Calculated properties

W diffusion in bulk bcc Mo
functional: RPBE
remark: the same calculation in r2SCAN missed its lab check
activation energy for diffusion (including any defect formation energy): 4.21 eV

glassy ZrF4, reaction Zr* + F* + HBr(g) → ZrBr* + HF(g) at a top Zr atom (originally bonded to 6 F), surface unit cell of 1.39 nm²
functional: r²SCAN+rVV10
remark: not checked against measurements; one site of one small amorphous model
ligand-uptake reaction energy: 0.24 eV

Pt in place of one Ru atom 0.3 Å below the Ru(10-11) surface
functional: rev-vdW-DF2
Pt height above the topmost atoms of the clean surface: -0.20 Å
distance of Pt from the ideal lattice position: 0.10 Å
shortest Pt–Ru distance: 2.65 Å
Bader charge on Pt: -0.50 e
maximum host-atom displacement Δr_max: 0.04 Å

gaseous YCp2(SiH3), name: bis(cyclopentadienyl)(silyl)yttrium
functional: PBE0-D3(BJ)//ωB97X-D3(BJ)
remark: not checked against measurements
VIE: 7.50 eV
adiabatic ionization energy (rearranged cation): 6.86 eV
vertical electron affinity: 0.47 eV
electron affinity E(optimized neutral) − E(optimized anion): 0.65 eV
anion vertical detachment energy: 0.69 eV

the gas-phase dissociative ionization e⁻ + PdCp(NH2) → Pd(NH2) + Cp⁺ + 2 e⁻
functional: CCSD(T)//ωB97X-D3(BJ)
remark: not checked against measurements; some of this molecule's thresholds have a large triples correction
minimum energy thermochemically required for the reaction at 0 K: 11.00 eV

substitutional Ga on the As site near the interface of Al2O3 on In0.5Ga0.5As(110), 3.1 Å into the In0.5Ga0.5As from interface 1, the upper (110) face of In0.5Ga0.5As against Al2O3, site bonded to 2 Ga + 2 In
functional: HSE
remark: one site in one model; one charge is only metastable; this method missed its lab check
E(-1/-2) − E_V, with E_V of amorphous Al2O3: 4.83 eV
depth of the (-1/-2) defect level below the conduction band edge of amorphous Al2O3: 0.61 eV

bixbyite yttrium(III) oxide, substitutional vanadium impurity at the Y site, on Y bonded to 6 O at 2.28 Å on average, magnetization 1 μB per cell at charge +1 and 2 μB per cell at charge 0
functional: DD-r²SCAN
remark: a real capture probably passes through an excited state; the carrier changes its orbital on the way; the host also self-traps holes; from an extrapolated curve; such barriers missed their lab check, and real ones can be far lower
classical barrier to hole trapping by the defect in charge state 0, from configuration-coordinate curves: 0.53 eV

gaseous WOBr3, name: tribromooxotungsten
functional: binary-encounter-Bethe (BEB) theory on G0W0 levels//ωB97X-D3(BJ)
remark: not checked against measurements
total electron-impact ionization cross section at the peak: 18.5 Å²
energy of the electron-impact ionisation cross-section maximum: 67 eV

monoclinic ZrO2, space group P21/c, with Sr on 6.25% and Ta on 12.5% of cation sites, fully relaxed, single Zr26Ta4Sr2O64 SQS
functional: HSE
mean static dielectric constant at fixed strain: 21.0
ε_min^S (static, smallest principal value): 16.9
middle principal static relative permittivity at fixed strain: 22.1
highest principal static relative permittivity at constant strain: 23.8

diamond (carbon), complex formed by a C vacancy and a substitutional B atom, total magnetic moment 1 μB for q = -2 and 0 μB for q = -3
functional: r²SCAN
remark: the pair isn't bound at some charges; an unsure charge correction; one charge would lose its carrier to a band; this method missed its lab check
ε(-2/-3) − E_v: 4.58 eV
E_c − ε(-2/-3): -0.23 eV

a-InGaZnO (In:Ga:Zn = 1:4:1), O atom (bonded to 3 Ga and 1 Zn; 2.60 Å from the defect) at an O vacancy holding two H (charge +2; as one H on metal and a hydroxyl; the missing O was bonded to 1 In, 1 Ga and 1 Zn; nearest metals Ga at 2.0 Å, In at 2.2 Å, Zn at 2.2 Å, Ga at 3.2 Å and Ga at 3.8 Å)
functional: LAK on r²SCAN geometries
remark: such values missed their lab check; a learned potential made the glass
C_Q(¹⁷O): -2.21 MHz

(La, Ga) co-substituted perovskite BaTiO3 (2 La on Ba sites and 2 Ga on Ti sites per 8 formula units), one quasirandom supercell, relaxed to zero stress, Cm, pseudocubic axes chosen so that a ≤ b ≤ c
functional: r²SCAN+rVV10
remark: not checked against measurements; includes local shifts around the defects
avg. Ti polar shift ∥ a: 0.034 Å
average polar shift of Ti in the b direction: 0.058 Å
polar displacement parallel to c averaged over titanium sites: 0.058 Å

XeF2 on GaN(0001) with the top Ga atoms 75% OH- and 25% H2O-covered, coverage 0.95 per nm², reacted: split into Xe (unbound) and 2 × F (on Ga), 2 Xe-F bonds opened
functional: rev-vdW-DF2//r²SCAN+rVV10
remark: not checked against measurements; the slab has an unscreened polarization field; the surface is metastable, as it has a lower form; other products may be lower
adsorption energy of the reacted state relative to the gas-phase molecule (negative if exothermic): -0.56 eV

solid Fe(C10H14O2)(CO)3 (C10H14O2 has SMILES CC(=O)OC1=CCC(C)(C)C=C1), P21/c phase, molecular solid, 4 formula units in each primitive cell
functional: r²SCAN+rVV10//rev-vdW-DF2
remark: the same calculation in rev-vdW-DF2 missed its lab check on differences between like compounds
static-lattice sublimation energy: 115.0 kJ/mol
heat of sublimation at 298 K (approximated as static energy − 2RT): 110.0 kJ/mol

Si(111), with one OH on each top Si atom, ordered monolayer of the aminosilane C16H37NSi (O-H* + R-SiMe2(NMe2) → O-SiMe2R* + HNMe2, R = dodecyl), coverage 3.13 molecules nm⁻², 2 per surface cell
functional: rev-vdW-DF2
remark: this kind of calculation missed its lab check; includes a rearrangement of the surface
monolayer thickness (top atom of the uncoated surface to top atom of the molecules, excluding H): 11.6 Å

amorphous indium-gallium oxide (1:2 In:Ga), O atom (bonded to 1 In and 2 Ga; 3.39 Å from the defect) at an O vacancy holding one H (charge +1; as H on metal; the missing O was bonded to 1 In and 3 Ga; nearest metals Ga at 1.9 Å, Ga at 1.9 Å, Ga at 2.4 Å, In at 2.7 Å and Ga at 3.2 Å)
functional: LAK on r²SCAN geometries
remark: such values missed their lab check; a learned potential made the glass
C_Q(¹⁷O): 5.28 MHz

t-HfO2 (P42/nmc) doped with N and F at 3.12% and 3.12% of the anion positions, respectively, Hf32O60N2F2 supercell, zero stress
functional: HSE06 on r²SCAN+rVV10 geometries
remark: not checked against measurements; the tetragonal cell is distorted, and is tetragonal only on average
highest occupied level relative to that of the polar Pca2_1 phase, aligned at the anions: 0.08 eV
ΔE_CBM vs polar Pca21 phase (anion alignment): -0.03 eV

amorphous In-Ga-Zn oxide (In:Ga:Zn = 3:1:1), hydroxyl's O at an O vacancy holding two H (charge +2)
functional: HSE06 on r²SCAN geometries
remark: such values missed their lab check; a learned potential made the glass; some sites include a lasting rearrangement of the glass
¹⁷O C_Q magnitude (mean of 8 sites): 5.40 MHz
lowest absolute value of C_Q(¹⁷O) across 8 sites: 3.57 MHz
upper end of the range of ¹⁷O C_Q magnitudes across 8 sites: 6.65 MHz
variability (1 SD) in the magnitude of the ¹⁷O QCC (C_Q) across 8 sites: 0.97 MHz

β-Si3N4(0001) with 6.0 NH2 and 6.0 NH per nm², band of the antisymmetric N-H stretch of NH2 bonded to Si (one mode per cell) at the reacting site after the step N-HfCl(NH2)2* + NH3 → N-Hf(NH2)3* + HCl (earlier: HfCl4 binds at N-H and loses Cl as HCl, then NH3 replaces the grafted group's Cl with NH2, releasing HCl (twice)), 1.5 nm² cell
functional: GGA-PBEsol
remark: not checked against measurements; the product may have lower forms; rough, from few k-points
IR band intensity per simulation cell (sum over both field directions parallel to the surface): 33 km/mol

tantalum monocarbide (Fm-3m, No. 225), fully relaxed (001)[110] shear deformation
functional: r²SCAN
remark: past the first instability in r2SCAN
shortest Ta–C bond length at peak stress among bonds present in the unstrained crystal: 2.21 Å
maximum Ta–C bond length at peak stress (bonds as defined in the unstrained crystal): 2.38 Å

zinc-blende AlAs (F-43m), Si on Al's site next to Si on Al's site, charge 0, atom: Si with 3 As at 2.40 Å and 3 Al at 2.94 to 2.96 Å, part of the defect
functional: HSE06 ΔSCF on r²SCAN geometries
remark: such values missed their lab check; one k-point can split like atoms by about 0.3 eV; the frozen core may make Si's shifts 10 to 20% too large
Si 2p core-level shift with respect to Si_Al in the +1 charge state: -1.65 eV

a-Ta2O5 (4.7 OH/nm²), C atom (in C8H19N2Ta; bonded to N and 3 C) of the adsorbed product of the step O-H* + O-Ta(NtBu)(NEt2)2* → (O)2Ta(NtBu)(NEt2)* + HNEt2 (earlier: Ta(NtBu)(NEt2)3 binds at O-H and loses NEt2 as HNEt2), adsorbed at a surface density of 0.79 × 10¹⁴ per cm²
functional: PBEsol ΔSCF on r²SCAN+rVV10 geometries
remark: its lab check passed, but had no case like this; one small patch, and a learned potential made the glass; the surface is metastable, as it has a lower form; the product may have lower forms
C 1s core ionization energy (relative to the vacuum level of the surface with no adsorbate, calibrated using one experimental peak): 290.24 eV

monolayer ZrSSe on monolayer ZrS2, S-Zr-Se from the bottom, in AbC BcA stacking, sites labeled bottom to top, uppercase for anions and lowercase for cations, strained to the same lattice parameter
functional: rev-vdW-DF2 with spin-orbit coupling
remark: not checked against measurements
valence band maximum at the Γ point with respect to the top-surface vacuum level: -5.826 eV
VBM weight on layer 1 from the bottom: 0.00 %
VBM weight on layer 2 from the bottom: 100 %
E_C(M) − E_vac,top: -5.578 eV
CBM weight on layer 1 from the bottom: 63 %
CBM weight on layer 2 from the bottom: 37 %

O vacancy with added 2 H near the interface of SiO2 on Si(001) (model 3), distance from interface 1 into the amorphous SiO2: 5.6 Å
functional: HSE
remark: one site in one model; the passivant doesn't stay bonded at the defect; its rebonding leaves an atom further out short of a bond; the defect moves or rebonds away from this site
net magnetic moment (spin only) in charge state +3: 1 Bohr magnetons
largest Hirshfeld-projected spin on any one atom, an Si atom, charge state +3: 0.50 Bohr magnetons